First-principles data

aqueous cleavage of the Si-O bond of Si(OH)2-O in the ring Si(OH)2O(Si(OH)2O) (a cluster model of strained SiO2) by HF2⁻, 3 further explicit waters, etchant at 1 mol/L, associative path by ωB97M-V/SMD//B3LYP-D4 (remark: this method missed its lab check) -> in vacuo electronic energy contribution to the free energy of activation at 25 °C -30.4 kJ/mol, continuum solvation correction ΔΔG_solv to the free-energy barrier at 25 °C 42.7 kJ/mol, zero-point vibrational energy (ZPVE) contribution to the Gibbs energy of activation at 25 °C -1.7 kJ/mol, thermal enthalpy component of the free energy barrier at 25 °C -3.0 kJ/mol, −TΔS‡ at 25 °C 9.0 kJ/mol
SiPh(OMe)3 adsorbed on amorphous SiO2 with 4.1 OH per nm², coverage 0.69 per nm², intact by r2SCAN+rVV10 (remark: this method missed its lab check; one small patch, and a learned potential made the glass; the surface is metastable, as it has a lower form) -> adsorption energy E$_{ads}$ (negative = exothermic) -1.46 eV
m-hafnia, N substituting for O complexed with an O vacancy, charge 0, spin 1/2, on the O site with 4 Hf at a mean 2.20 Å and the O site with 3 Hf at a mean 2.08 Å, about C1 symmetry, nucleus: Hf with 5 O at 2.05 to 2.25 Å and 1 N at 2.08 Å, 3.44 Å from the atom with the most spin by PBEsol on HSE06 geometries -> Voronoi spin population of the atom 0.167 electrons
CHOH(ads) → CH(ads) + OH(ads) on mixed-terminated (N/Ti) TiN(100) by harmonic transition-state theory on rev-vdW-DF2 (remark: this method missed its lab check on barriers) -> log10 of the forward rate constant in s⁻¹ at 200 °C 10.4, log10 of the forward rate constant in s⁻¹ at 300 °C 10.9, log10 of the forward rate constant in s⁻¹ at 400 °C 11.3, lg(k$_{rev}$/s⁻¹) at 300 °C, site-normalised, unit coverages 3.5
*HCOOH → *HCOO + *H over Ru(10$\bar{1}$1) by r2SCAN+rVV10//rev-vdW-DF2 (remark: not checked against measurements) -> reaction energy E$_{rxn}$, non-interacting separate adsorbates -1.08 eV
β-Si$_{3}$N$_{4}$(0001) with 6.0 × 10^14 cm⁻² NH$_{2}$ and 6.0 × 10^14 cm⁻² NH, etch step (*N)2(*NH)Si(NH2) + SF4(g) → (*N)2(*NH)SiF + SF3(NH2)(g) (SF4 replacing NH2), 1.50 nm² cell by transition-state theory on ωB97M-V//r2SCAN+rVV10 with a CCSD(T) cluster correction (remark: r2SCAN+rVV10 missed its lab check on barriers) -> log10(rate/s⁻¹) per free site, from the gas at 1 Torr and 25 °C -18.5, log10(rate/s⁻¹) per free site, from the gas at 1 Torr and 250 °C -10.6, log10(rate/s⁻¹) per free site, from the gas at 1 Torr and 600 °C -6.3, log10 of the rate coefficient in s⁻¹ for crossing the activation barrier from the adsorbed state, 25 °C -12.4, log10 of the rate coefficient in s⁻¹ for crossing the activation barrier from the adsorbed state, 250 °C -2.2, log10 of the rate coefficient in s⁻¹ for crossing the activation barrier from the adsorbed state, 600 °C 3.2
gaseous Hf(OiPr)4, name: tetraisopropoxohafnium by binary-encounter-Bethe (BEB) theory on Hartree-Fock orbitals with an ωB97M-V threshold (remark: not checked against measurements; Hartree-Fock's electronic state may differ from DFT's) -> electron-impact TICS at 70 eV 41.0 Å², electron-impact TICS at 100 eV 40.7 Å², electron-impact TICS at 200 eV 33.1 Å², electron-impact TICS at 500 eV 19.8 Å², electron-impact TICS at 1000 eV 12.1 Å²
clean (001) face of TiSi$_{2}$ in the C54 structure, N atom (bonded to 2 C and Si, and to Ti of the surface; one of 2 alike) of intact adsorbed SiH2(NEt2)2, coverage 0.64 per nm² by RPBE ΔSCF on r2SCAN+rVV10 geometries (remark: its lab check passed, but had no case like this; the thin slab distorts; the surface is metastable, as it has a lower form; partly dissociated, with a bond stretched by over 18%) -> N 1s core-level binding energy relative to E$_{F}$ (calibrated against one experimental peak) 398.26 eV
non-crystalline InGaZnO$_{4}$ formed by cooling at 270 kelvin per picosecond, O atom (bonded to 2 Ga and 1 Zn at 1.84 to 2.02 Å), defect-free, quenched sample 5 by r2SCAN with semicore states (remark: such values missed their lab check; a learned potential made the glass) -> electric quadrupole coupling constant C_Q of the O-17 nucleus 2.98 MHz
hydroxylated α-Al2O3(0001), with 15.3 bridging OH per nm², reaction O-SiMe2(NMe2)* + H2O → O-SiMe2(OH)* + HNMe2 (co-reactant's ligand exchange; following O-H* + SiMe2(NMe2)2 → O-SiMe2(NMe2)* + HNMe2; the grafted Si is bonded to one O of the surface), 1.37 nm² cell by transition-state theory on RPBE//r2SCAN+rVV10 (remark: r2SCAN+rVV10 missed its lab check on barriers) -> lg(k/s⁻¹), adsorbed state → TS, at 300 °C -3.9
silicon carbide (SiC) (P6$_{3}$mc), substitutional P on the Si site at the (5,3) triple Shockley stacking fault on the (0001) plane, 4H polytype, Zhdanov numbers counted towards the Si face, charge +1 by r2SCAN (VASP) (remark: not checked against measurements; uncertain by about 0.01 eV from the potential step across the fault) -> energy change on moving the guest from a bulk cubic site on its lower-energy side of the polar fault to the site nearest the fault plane (negative if bound) 0.164 eV, energy change on moving the guest from a bulk cubic site on its lower-energy side of the polar fault to the lowest-energy site near the fault (negative if bound) 0.097 eV
bare Mo(110), HfCl4 adsorbed on a full inhibitor layer of aniline (bound by aniline → C6H6N* + ½ H2; 2.6 per nm²), 1.54 nm² cell by transition-state theory on optB88-vdW//r2SCAN+rVV10 (remark: not checked against measurements; with estimated vibrations) -> E$_{a}$(molecular desorption, 250 °C) in the Arrhenius rate law 0.58 eV, log10 k$_{des}$ (k$_{des}$ in s⁻¹) for desorption of the intact molecule at 150 °C 10.2, log10 k$_{des}$ (k$_{des}$ in s⁻¹) for desorption of the intact molecule at 250 °C 11.5, log10 k$_{des}$ (k$_{des}$ in s⁻¹) for desorption of the intact molecule at 350 °C 12.4
bare Cu(111), surface Cu atom (bonded to 9 Cu, and to Sn of the adsorbate; 0.1 Å below the adsorbate-free surface's top heavy atom) beside reacted SnBr4 (split into Br2Sn (on Cu) and 2 × Br (on Cu)), coverage 1.14 per nm² by PBEsol ΔSCF on r2SCAN+rVV10 geometries (remark: its lab check passed, but had no case like this; other products may be lower) -> Cu 2p3/2 core-level binding energy relative to E$_{F}$ (calibrated against one experimental peak) 933.01 eV, Cu 2p3/2 binding energy shift relative to the substrate peak 0.20 eV
MeOH adsorbed on AlN(0001), with NH2 on three in four of the top Al atoms and NH3 on the rest, coverage 1.00 per nm², intact by rev-vdW-DF2//r2SCAN+rVV10 (remark: not checked against measurements; the slab has an unscreened polarization field) -> adsorption energy E$_{ads}$ (negative = exothermic) -0.38 eV
amorphous indium gallium zinc oxide with an atomic ratio of In:Ga:Zn = 1:3:6, Zn atom (bonded to 3 O at 1.84 to 1.92 Å), defect-free, quenched sample 3 by r²SCAN (remark: such values missed their lab check; a learned potential made the glass) -> ⁶⁷Zn C_Q 57.6 MHz, electric field gradient asymmetry parameter 0.17
bare TiN(100) versus amorphous HfO2 with 6.7 OH per nm², initial uptake of MoO2Cl2 after the inhibitor butanal (100 Pa; a layer with a one-molecule gap in each cell wherever it stays), precursor at 10 Pa by transition-state theory on r2SCAN+rVV10 (no better than guessing on published processes) (remark: this method missed its lab check on sticking probabilities; first steps on ideal surfaces, not a film's selectivity; one patch of a glass that a learned potential made; this approach missed its lab check on selectivity; uptake on HfO2 is rough) -> base-10 logarithm of the TiN(100)-to-HfO$_{2}$ uptake rate ratio at 250 °C 0.0
RhO(Me-amd)* → Rh(Me-amd)* + O* on Rh(111), Me-amd: N,N'-dimethylacetamidinate by RPBE//rev-vdW-DF2 -> activation barrier relative to the adsorbed reactant 0.16 eV
otherwise H-covered Si(001)-2×1 with rebonded SB steps, reaction AsH3(g) → AsH2* + H* (dissociative adsorption; AsH2 goes to the Si atom and H to the Ge atom) at two neighbouring rebonded atoms at a step's foot (bare Si and bare Ge), 4.73 nm² cell by rev-vdW-DF2//r2SCAN+rVV10 (remark: not checked against measurements) -> E$_{ads}$ of the unreacted molecule (negative = bound) -0.95 eV, overall reaction energy, from the separated reactants to the product -2.31 eV
Rh1 Ta1 Te4 (Pmn2$_{1}$), r2SCAN structure, axes a < b < c by HSE06 + Boltzmann transport with a constant mean free path (remark: the same calculation in r2SCAN missed its lab check; without dispersion, so weakly bound layers or chains may lie too far apart; its Fermi surface is small, so slight doping could change this greatly; this method found a gap on its coarse mesh, which may be false; so anisotropic that a polycrystal's value can lie far from the mean) -> Hall carrier density at 295 K from the absolute value of the average Hall coefficient 0.0322 ×10²² cm⁻³, Hall mobility at 295 K normalized to a 1 nm mean free path 5.99 cm2/V·s
gaseous Ti(SiMe3)Cl3, name: trichloro(trimethylsilyl)titanium by ωB97M-V//ωB97X-D3(BJ) -> Ti 3d AO contribution to the ionized MO (vertical ionization) 47 %, Si 3p AO contribution to the ionized MO (vertical ionization) 26 %, C 2p AO contribution to the ionized MO (vertical ionization) 9 %, Ti 4s AO contribution to the ionized MO (vertical ionization) 6 %, H 1s AO contribution to the ionized MO (vertical ionization) 5 %, portion of the vertically ionised orbital falling outside the shells occupied in the free atoms 4 %
diamond cubic silicon, Y at an interstitial site, net spin 1 μB at charge +2 and 2 μB at charge +1 by HISS (remark: the spin is unsure; such values missed their lab check) -> E$_{em}$^vert (e⁻ capture, initial q = +2) 0.51 eV, E$_{opt}$ (vertical), electron photoionization to the conduction band from charge +1 0.64 eV, vertical emission energy for recombination of a valence band hole with the defect in charge state +1 0.77 eV, vertical excitation energy from the VBM to the defect level, initial charge state +2 0.91 eV
Al1 Ir1 (Pm$\bar{3}$m), free-standing (111) nanofilm (thickness 1.82 nm), 21 atomic layers, both faces Al-terminated, 300 K, current along [10-1] by r²SCAN (remark: not checked against measurements) -> Sharvin conductance per unit width with E$_{F}$ shifted by -0.2 eV 11.4 G₀/nm, Sharvin conductance per unit width with E$_{F}$ shifted by -0.1 eV 9.54 G₀/nm, Sharvin conductance per unit width with E$_{F}$ shifted by +0.1 eV 7.94 G₀/nm, Sharvin conductance per unit width with E$_{F}$ shifted by +0.2 eV 6.78 G₀/nm
regular Al-O bond near the interface of orthorhombic Hf0.5Zr0.5O2(100) on amorphous Al2O3, 1.1 Å into the amorphous Al2O3 from interface 1, total charge 0, reaction: Al-O + H2 → Al-H + H-O by HSE06 + transition-state theory with a kT/h prefactor (remark: one path at one site in one model; not checked against measurements) -> log10 of the ZPE-corrected forward rate constant in s⁻¹ at 125 °C 5.2, log10 of the ZPE-corrected forward rate constant in s⁻¹ at 400 °C 8.6, log10 of the reverse-reaction rate per second with zero-point vibrational energy correction, 125 °C 7.5, log10 of the reverse-reaction rate per second with zero-point vibrational energy correction, 400 °C 10.0
the gas-phase dissociation SiF(NMe2) → Si(NMe2) + F by ωB97M-V//ωB97X-D3(BJ) (remark: not checked against measurements) -> BDE(0 K) 6.41 eV